Simulation summary

1. AlGa2P3 in Pm, monoclinic: DFT-r2SCAN lattice parameter a 6.688 Å, lattice parameter b 3.863 Å, unit cell dimension c 9.459 Å
2. RhSrKH6 in F-43m, cubic: HISS theoretical direct band gap 5.043 eV, directionally averaged hole effective mass (harmonic mean) 1.848 m0
3. TiZr3Se8 in R-3m, rhombohedral, nanosheet, 2-layer: rVV10 valence band maximum below the vacuum level 5.6 eV
4. Co7Ti in Fm-3m, cubic, neutral Co vacancy (next to 12 Co), 32 atoms per supercell: DFT-r2SCAN (remark: doubtful) DOS within ~0.4 eV of EF 0.615 states/eV per atom, degree of spin polarisation around EF -62.49 %, net spin magnetization integrated over the cell 40.57 μ_B, largest atomic spin magnetic moment 2.022 μ_B
5. KNaPH in P3m1: DFT-HSE06 theoretical largest Eg near the Fermi energy 1.851 eV, theoretical electronic gap between occupied and empty levels 1.851 eV
6. (010) Cu2Ti surface in Cmcm, orthorhombic, thickness t = 9.0 Å: DFT (LDA) theoretical VBM–CBM gap 0.0 eV
7. La2S3 in C2/m, (010) surface, 6.3 Å film: DFT-r2SCAN theoretical VBM–CBM gap 2.7 eV; vs expt.: bulk La2S3 (phase not stated): band gap = 2.8 eV
8. (110) InAu2Mg3 surface in Pmc2_1, orthorhombic, thickness t = 7.9 Å: DFT-HSE06 (remark: doubtful: it includes the strain energy of another functional's geometry) γ_surf 1.0 J m⁻²
9. (100) V5Ge surface in Cmmm, orthorhombic, thickness t = 8.2 Å: SG4 theoretical VBM–CBM gap 0.0 eV
10. (0001) Ni3Co3V surface in P6_3/m, hexagonal, thickness t = 10.0 Å: DFT-r2SCAN (remark: doubtful) average distance from each atom to its closest neighbor 2.422 Å, film thickness measured between the outermost atomic centers 8.019 Å, shortest nearest-neighbor distance 2.385 Å
11. BiIn2Pd8 in P4/mmm, tetragonal: AM05 DOS within ~0.4 eV of EF 0.449 states/eV per atom
12. AgNCO in P2_1/m, monoclinic, Pb at the Ag position, 1-in-8 replacement: HSE06+D3 theoretical largest Eg near the Fermi energy 1.868 eV, theoretical electronic gap between occupied and empty levels 1.094 eV, net spin magnetization integrated over the cell 1 μ_B, largest atomic spin magnetic moment 0.267 μ_B